{"formula": "In dangling bond with two As and two O back-bonds close to the interface between Al2O3 and the In-terminated InAs(001) surface", "case": "1.0 Å into the InAs from interface 1, the upper cation-terminated (001) face of InAs against Al2O3, total charge +1, reaction: In-H + H in a bond of the channel → bare In + H2", "xc": "r2SCAN + harmonic transition-state theory", "remark": "one path at one site in one model; the bonds that change differ from those named; may include a change elsewhere in the stack; only H's modes are counted; no tunnelling; not checked against measurements", "forward H/D kinetic isotope effect at 125 °C": 2.7, "forward H/D kinetic isotope effect at 400 °C": 1.9, "KIE (kH/kD) of the reverse reaction at 125 °C": 4.7, "KIE (kH/kD) of the reverse reaction at 400 °C": 2.9}
{"formula": "silicon dangling bond back-bonded to three silicon atoms near the interface of HfO2 with Si(001)", "case": "0.6 Å into the Si from interface 1, the upper (001) face of Si against HfO2, total charge 0, reaction: Si-H + H′2 → Si-H′ + HH′", "xc": "r2SCAN + harmonic transition-state theory", "remark": "one path at one site in one model; an end point may not be fully relaxed; more than one step, with one saddle converged; only H's modes are counted; no tunnelling; the same calculation in HSE06 missed its lab check", "forward H/D kinetic isotope effect at 125 °C": 3.7, "forward H/D kinetic isotope effect at 400 °C": 2.6, "KIE (kH/kD) of the reverse reaction at 125 °C": 3.2, "KIE (kH/kD) of the reverse reaction at 400 °C": 2.5}
{"formula": "near-interface V_S, amorphous Al2O3 on 1L MoS2", "case": "1.5 Å into the monolayer MoS2 from interface 2, total charge +1, reaction: H in the S vacancy → the vacancy + H on a nearby anion", "xc": "r2SCAN+rVV10 + harmonic transition-state theory", "remark": "one path at one site in one model; only H's modes are counted; no tunnelling; not checked against measurements", "forward H/D kinetic isotope effect at 125 °C": 1.0, "forward H/D kinetic isotope effect at 400 °C": 1.1, "KIE (kH/kD) of the reverse reaction at 125 °C": 3.4, "KIE (kH/kD) of the reverse reaction at 400 °C": 2.2}
{"formula": "near-interface Si dangling bond with two O and one Si back-bonds at SiO2 on Si(111)", "case": "1.4 Å into the amorphous SiO2 from interface 1, total charge 0, reaction: Si-H + H′2 → Si-H′ + HH′", "xc": "r2SCAN + harmonic transition-state theory", "remark": "one path at one site in one model; only H's modes are counted; no tunnelling; the same calculation in HSE06 missed its lab check", "forward H/D kinetic isotope effect at 125 °C": 2.2, "forward H/D kinetic isotope effect at 400 °C": 1.9, "KIE (kH/kD) of the reverse reaction at 125 °C": 2.2, "KIE (kH/kD) of the reverse reaction at 400 °C": 1.9}
{"formula": "regular gallium–oxygen bond near the interface of SiO2 on the polar faces of GaN", "case": "0.0 Å into the GaN from interface 1, the Ga face, (0001), of GaN against SiO2, total charge 0, reaction: among the atoms of Ga-O + HF, a step that breaks Ga-O, Ga-F and O-H and forms Ga-F, Ga-O and O-H", "xc": "r2SCAN + harmonic transition-state theory", "remark": "one path at one site in one model; a more direct path may be much lower; may include a change elsewhere in the stack; only H's modes are counted, with one too many at the saddle; no tunnelling; not checked against measurements", "forward H/D kinetic isotope effect at 125 °C": 1.2, "forward H/D kinetic isotope effect at 400 °C": 1.1, "KIE (kH/kD) of the reverse reaction at 125 °C": 1.3, "KIE (kH/kD) of the reverse reaction at 400 °C": 1.2}
{"formula": "Ge_2Si≡Ge• near SiO2 on relaxed Si0.25Ge0.75(001)", "case": "0.5 Å into the Si0.25Ge0.75 from interface 2, total charge 0, reaction: Ge-H + H2O → Ge-OH + H2", "xc": "r2SCAN + harmonic transition-state theory", "remark": "one path at one site in one model; only H's modes are counted; no tunnelling; not checked against measurements", "forward H/D kinetic isotope effect at 125 °C": 5.3, "forward H/D kinetic isotope effect at 400 °C": 2.9}
{"formula": "an As dangling bond (backed by one As, one Ga and one In) near the interface of Al2O3 on As-terminated In0.5Ga0.5As(001)", "case": "1.4 Å into the In0.5Ga0.5As from interface 2, the lower As-terminated (001) face of In0.5Ga0.5As against Al2O3, total charge 0, reaction: among the atoms of As-H + HCl, a step that breaks As-H, As-H and Ga-As and forms As-As and H-H", "xc": "r2SCAN + harmonic transition-state theory", "remark": "one path at one site in one model; a more direct path may be much lower; only H's modes are counted, with one too many at the saddle; no tunnelling; not checked against measurements", "forward H/D kinetic isotope effect at 125 °C": 2.0, "forward H/D kinetic isotope effect at 400 °C": 1.4, "KIE (kH/kD) of the reverse reaction at 125 °C": 2.1, "KIE (kH/kD) of the reverse reaction at 400 °C": 1.7}
{"formula": "near-interface V_O, amorphous SiO2 on 1L MoS2", "case": "4.5 Å into the amorphous SiO2 from interface 1, total charge +1, reaction: Si-H-Si → Si-Si + H on a nearby anion", "xc": "r2SCAN+rVV10 + harmonic transition-state theory", "remark": "one path at one site in one model; only H's modes are counted; no tunnelling; not checked against measurements", "forward H/D kinetic isotope effect at 125 °C": 2.1, "forward H/D kinetic isotope effect at 400 °C": 1.7}
{"formula": "SiO2 on Si0.75Ge0.25(001) with the in-plane lattice parameter of the Si0.75Ge0.25 fixed to that of Si", "case": "Si dangling bond (backed by two Si and one Ge, a centre of the Pb family) near the interface, 0.9 Å into the Si0.75Ge0.25 from interface 1, total charge 0, reaction: Si-H + NH3 → Si-NH2 + H2", "xc": "r2SCAN + harmonic transition-state theory", "remark": "one path at one site in one model; only H's modes are counted, with one too many at the saddle; no tunnelling; not checked against measurements", "forward H/D kinetic isotope effect at 125 °C": 1.9, "forward H/D kinetic isotope effect at 400 °C": 1.4, "KIE (kH/kD) of the reverse reaction at 125 °C": 0.9, "KIE (kH/kD) of the reverse reaction at 400 °C": 1.1}
{"formula": "intact Al–O bond near the interface between Al2O3 and 4H-SiC(0001)", "case": "1.3 Å into the amorphous Al2O3 from interface 1, the Si face, (0001), of 4H-SiC against Al2O3, total charge 0, reaction: among the atoms of Al-O + HF, a step that breaks O-H and forms O-H", "xc": "r2SCAN + harmonic transition-state theory", "remark": "one path at one site in one model; a more direct path may be much lower; only H's modes are counted; no tunnelling; not checked against measurements", "forward H/D kinetic isotope effect at 125 °C": 2.3, "forward H/D kinetic isotope effect at 400 °C": 1.8, "KIE (kH/kD) of the reverse reaction at 125 °C": 2.2, "KIE (kH/kD) of the reverse reaction at 400 °C": 1.8}
{"formula": "a regular O atom near the interface of Si4O5N2 on Si(001)", "case": "0.5 Å into the amorphous Si4O5N2 from interface 2, total charge +1, reaction: H in a bond of the channel → H on the interface's O", "xc": "r2SCAN + harmonic transition-state theory", "remark": "one path at one site in one model; only H's modes are counted; no tunnelling; not checked against measurements", "forward H/D kinetic isotope effect at 125 °C": 2.3, "forward H/D kinetic isotope effect at 400 °C": 1.8, "KIE (kH/kD) of the reverse reaction at 125 °C": 4.4, "KIE (kH/kD) of the reverse reaction at 400 °C": 2.4}
{"formula": "germanium dangling bond with two Si back-bonds and one Ge back-bond near the SiO2/Si0.5Ge0.5(001) interface, Si0.5Ge0.5 relaxed", "case": "0.5 Å into the Si0.5Ge0.5 from interface 2, total charge 0, reaction: Ge• + HF → Ge-F + H", "xc": "r2SCAN + harmonic transition-state theory", "remark": "one path at one site in one model; the released atom ends up bonded, not free; only H's modes are counted; no tunnelling; not checked against measurements", "forward H/D kinetic isotope effect at 125 °C": 4.6, "forward H/D kinetic isotope effect at 400 °C": 2.5, "KIE (kH/kD) of the reverse reaction at 125 °C": 2.5, "KIE (kH/kD) of the reverse reaction at 400 °C": 1.9}